At the DFT-r2SCAN level, InB (P-3m1) shows a magnetic moment per atom of 0.00 μ_B/atom.
At the r²SCAN+DMFT at 600 K level, Ni2O3 (Ia-3) (double counting: following, bands: r2scan, kelvin: 600) shows a DMFT fractional weight of one magnetic ion species in the states at the poorer gap edge of 0.00 %.